PtNi7 (P-6m2), +1.5% uniaxial strain along [11-20], other dimensions held by DFT-PBEsol -> net spin moment 0.61 μB per atom